[r2SCAN+rVV10] CaMgTe₂(01-12) slab (P-3m1, #164): specific surface energy = 0.65 J/m^2
[r2SCAN] LiAlS2 (P-4m2), (001) surface: specific surface energy = 0.59 J/m^2
[r2SCAN] W₅ReC₆(10-10) slab (P-62m, #189): specific surface energy = 3.98 J/m^2
[r2SCAN] MgW₂O₆(1 0 1) slab (P4₂/mnm, #136): specific surface energy = 1.22 J/m^2
[r2SCAN] Co₃IrGe₃Sb₆Te₃(3-1-24) slab (R-3, #148), spin-unpolarized: specific surface energy = 0.90 J/m^2
[r2SCAN] Cd₂InAsS₂(3 1 0) slab (Cmc2₁, #36): specific surface energy = 0.42 J/m^2
[r2SCAN] ScMg₈N₂(0001) slab (P-3m1, #164): specific surface energy = 0.73 J/m^2
[r2SCAN] AgSn₃(1 0 2) slab (Pmmm, #47): specific surface energy = 0.34 J/m^2
[r2SCAN+rVV10] Ba₂MgAsP(1 3 0) slab (Cmc2₁, #36): specific surface energy = 0.70 J/m^2
[r2SCAN+rVV10] CdBe2Te3 (Cmc21), (110) surface: specific surface energy = 0.44 J/m^2
[r2SCAN+rVV10] ZrTe₂Br₅(3 1 -1) slab (C2/m, #12): specific surface energy = 0.18 J/m^2
[r2SCAN+rVV10] ordered In₀.₈Ga₀.₂N(1 0 3) slab (P2₁, #4): specific surface energy = 1.77 J/m^2